DFT results

When AcCd5 (P6/mmm) is calculated with r2SCAN, the Im ε_inter at ħω = 3 eV is 11 and the Im ε_inter at ħω = 5 eV is 2.8.
We ran r2SCAN+rVV10 shifted to the HSE06 gap on C6H6BClO2 (P21/c) and found that its refractive index n (λ → ∞) is 1.73, its high-frequency relative permittivity is 2.99, its optical constant n at 589 nm is 1.77, its long-wavelength Δn is 0.312, its birefringence (λ = 589 nm) is 0.353 and its V-number is 22.
We ran r2SCAN on V2CrIr5 (Pbam) and found that its calculated band gap in the presence of spin-orbit coupling is 0.00 eV.
We ran r2SCAN+rVV10 on KBiCuBr6 (C2) and found that its distance to the convex hull is 55 meV atom⁻¹, its cohesive energy per atom is 2.74 eV atom⁻¹, its mass density is 4.38 g/cc and its E_form (SOC) is -0.868 eV atom⁻¹.
We ran r2SCAN+U on Mn2TiV3(PO4)6 (P1) and found that its distance to the convex hull is 5 meV atom⁻¹ and its mass density is 3.31 g/cc.
When B1 ZrN is calculated with r2SCAN, the avg. Bader vol. (Zr) is 11.5 Å3 and the avg. Bader vol. (N) is 12.6 Å3.
When Eu2Pd3Si (R-3m) is calculated with r2SCAN, the magnetic moment at the Eu site is 6.83 μB and the magnetic moment at the Si site is -0.04 μB.
We ran r2SCAN on NaScB2O5 (P21/c) and found that its r²SCAN energy gap without spin-orbit interaction is 5.62 eV.
When Tl4AcNp3O12 (Im-3m) is calculated with r2SCAN, the separation of the two highest valence bands in the VBM spin channel is 0.39 eV.
We ran r2SCAN on Ca3PtGa3Ge2 (P-62m) and found that its stiffness coefficient c11 is 119 GPa, its stiffness coefficient c12 is 38.2 GPa, its stiffness coefficient c13 is 47.0 GPa, its stiffness coefficient c33 is 150 GPa and its stiffness coefficient c44 is 64.8 GPa.
When Ba2AlMoO6 (I4/mmm) is calculated with r2SCAN+U, the electron occupation of the 2p subshell per oxygen atom is 5.1 and the occupied O 2p band centre relative to the VBM is -3.50 eV.
When Cu2InGaTe4 (I-42m) is calculated with r2SCAN+rVV10 shifted to the HSE06 gap, the refractive index perpendicular to the c axis at 589 nm is 3.66 and the refractive index n in the crystallographic c direction at λ = 589 nm is 4.00.
We ran r2SCAN on MgCu4Ga (F-43m) and found that its average Bader charge of Mg is 1.61 e, its average Bader charge of Cu is -0.39 e and its average Bader charge of Ga is -0.07 e.
When FrGa(SeO4)2 (C2/m) is calculated with r2SCAN, the conduction-band density-of-states effective mass is 0.55 m_e, the N_C (300 K) is 1e+19 cm^-3, the gap to the next-higher conduction band is 1.33 eV, the hole mass is 4.1 m_e, the m*_DOS,h is 6.5 m_e and the effective density of states at the valence band edge at 300 K is 4.1e+20 cm^-3.
We ran r2SCAN+U on Mg6CrVO8 (P4/mmm) and found that its average Bader charge of Mg is 1.75 e, its average Bader charge of Cr is 1.40 e, its average Bader charge of V is 1.45 e and its average Bader charge of O is -1.67 e.
When Bi6ZnO8(SO4)2 (C2) is calculated with HSE06, the calculated lowest direct bandgap is 4.32 eV, the calculated band gap in the presence of spin-orbit coupling is 3.87 eV and the calculated SOC-corrected minimum direct gap is 3.89 eV.
We ran r2SCAN+U on RbLiCoO3 (Cmcm) and found that its m_e*[001] is 0.86 m_e and its electron effective mass along [100] is 1.2 m_e.
When Sc10Si3Sb3 (P-62m) is calculated with r2SCAN, the ρλ along the worst axis is 25.7 ×10⁻¹⁶ Ω m².
When Sr5InS6 (C2/m) is calculated with HSE06, the calculated lowest direct bandgap is 0.82 eV.
We ran r2SCAN on Y2Ru3Pt (R-3m) and found that its electron occupation of the 4d subshell per yttrium atom is 2.0, its centroid of the occupied Y 4d PDOS (E_F = 0) is -2.58 eV, its electron occupation of the 4d subshell per ruthenium atom is 7.3, its centroid of the occupied Ru 4d PDOS (E_F = 0) is -2.55 eV, its electron occupation of the 5d subshell per platinum atom is 8.9 and its centroid of the occupied Pt 5d PDOS (E_F = 0) is -3.92 eV.
When CeRuIn2 (Cmcm) is calculated with r2SCAN, the d_NN(Ce–Ru) is 2.20 Å and the d_NN(Ru–In) is 2.87 Å.
We ran r2SCAN on ordered CaIn0.8Ga0.2 (P4/mmm) and found that its Im ε_inter at ħω = 0.5 eV is 7.3, its Im ε_inter at ħω = 0.75 eV is 10, its Im ε_inter at ħω = 1 eV is 12, its Im ε_inter at ħω = 1.25 eV is 17, its Im ε_inter at ħω = 1.5 eV is 20 and its Im ε_inter at ħω = 2 eV is 10.
When Tl2ZrI4Br2 (C2/m) is calculated with HSE06, the calculated lowest direct bandgap is 2.56 eV, the calculated band gap in the presence of spin-orbit coupling is 2.42 eV and the calculated SOC-corrected minimum direct gap is 2.44 eV.
When PtC6N4H12Cl2 (P-1) is calculated with HSE06, the calculated lowest direct bandgap is 4.45 eV, the calculated band gap in the presence of spin-orbit coupling is 4.29 eV and the calculated SOC-corrected minimum direct gap is 4.37 eV.